Computed values

formula; space group; case; theory; remark; result
tetragonal Mg2NdSi2; P4/mmm, #123; -; PBEsol+U+SOC; -; calculated energy band gap 0.0 eV
Y4AuGaO; P21/m; neutral Ga-on-Y antisite (next to 1 O), 28-atom cell, from the pure elements; PET-MAD-S 1.6 (machine-learned potential); -; defect formation energy 1.0 eV
monoclinic ZnTiNb2O8; P2, #3; neutral O monovacancy (site 2 of 4), 24-site supercell, all Δμ = 0 relative to the elemental phases; r²SCAN+D3(BJ)-ATM; -; defect formation energy 5.7 eV
tetragonal GeS2; P42/nmc, #137; Sc-for-Ge substitution, substitution level 1/8; rVV10; -; "cell parameter a 3.510 Å; c-axis lattice parameter 11.24 Å; average nearest-neighbor distance at the 4-coordinate dopant site 2.519 Å; atomic volume change ΔΩ/Ω_0 1.397 %"
monoclinic Ca3Mn6S2I16; Cm, #8; middle dopant pair; PBEsol+DMFT; -; "largest long-lived d-shell local moment in the paramagnetic state 4.859 μ_B; largest instantaneous d-shell magnetic moment 4.873 μ_B"
Ni3CuSn3; Cm; -; DFT-LDA; doubtful: it includes the strain energy of another functional's geometry; E_f -0.1 eV per atom
orthorhombic SrInP(100); Pnma, #62; slab thickness = 3.7 Å; DFT-LDA; -; calculated smallest valence-to-conduction band gap at the same k-point 0.420 eV
TiTaNb3; P-1; neutral Ti vacancy, 30-atom cell; r2SCAN meta-GGA; -; N(E) within ~0.4 eV of E_F 1.334 states/eV per atom
monoclinic Hf6Zr2C4N; C2/m, #12; -; r2SCAN meta-GGA; -; "mean Hf–neighbor distance (3 nearest neighbors) 2.267 Å; mean Zr–neighbor distance (3 nearest neighbors) 2.302 Å"
tetragonal Ru4Al3B2; P4/mmm, #123; neutral interstitial C, 36-site supercell, all Δμ = 0 relative to the elemental phases; PET-OMAD-S (machine-learned potential); -; defect formation energy 2.5 eV
trigonal Sn7Ge7Si2; P3m1, #156; In-for-Ge substitution (site 3 of 7), substitution level 1/21; SOGGA; doubtful: it includes the strain energy of another functional's geometry; substitutional energy 0.6 eV
hexagonal RuCo5Cu2; P-6m2, #187; -; r2SCAN meta-GGA; -; "N(E) within ~0.4 eV of E_F 0.766 states/eV per atom; spin polarization ratio near the Fermi energy -49.02 %; max. atomic spin moment m_s 1.975 μ_B"